Computed values

Crystal  Symmetry  Theory  Reflectance contrast between polarisations at 633 nm [points]
Sn$_{4}$Se$_{4}$Br  I4/m  r²SCAN+rVV10  15